Simulation summary

formula; case; functional; remark; result
reaction AlH2(dmap)* → AlH(dmap)* + H* on Ni(111); dmap: 1-dimethylamino-2-propoxide; r2SCAN+rVV10//rev-vdW-DF2; "the same calculation in rev-vdW-DF2 missed its lab check; no saddle, as the path falls straight to the products; further bonds break past the saddle; the top lies below the separated reactants or products"; "proposed-path barrier height above the adsorbed initial state -0.03 eV; barrier along the proposed path, relative to the gas-phase reactant -2.77 eV"
4H-silicon carbide; defect pair of antisite silicon on the carbon sublattice and a titanium atom occupying a silicon lattice site, 4H polytype, charge +1, spin 1/2, on the quasi-cubic site of C and the quasi-cubic site of Si, about C3v symmetry, nucleus: Ti with 4 C at 1.97 to 2.16 Å and 4 Si at 2.49 to 2.57 Å, part of the defect, 2.49 Å from the atom with the most spin; r2SCAN on HSE06 geometries; "transition-metal guests' couplings missed their lab check; the orbital term is left out, and may be large; in a test radical the isotropic part was over 25% off the all-electron value"; ⁴⁷Ti anisotropic hyperfine coupling b (A∥ = a + 2b) -6.04 MHz
third transition state in the aqueous cleavage of the Si-Si bond of Si(SiH3)(OH)2-SiH3 (a cluster model of silicon) by F⁻; "1 further explicit water, etchant at 1 mol/L, associative path; at this point: H transfer"; B3LYP-D4/C-PCM; -; "interatomic distance r(Si-Si) for the bond to the departing group 4.176 Å; magnitude of the imaginary wavenumber 1087 cm^-1"
Ga-Zn-O in the amorphous phase (Ga:Zn at. ratio 1:1); O atom (neighbours Zn at 1.90 Å (which has 5 O), Zn at 1.94 Å (4 O), Zn at 1.95 Å (4 O)), defect-free, quenched sample 5; LAK ΔSCF on r2SCAN geometries; "not checked against measurements; a learned potential made the glass"; ΔBE(O 1s) relative to the O mean in the defect-free film -0.84 eV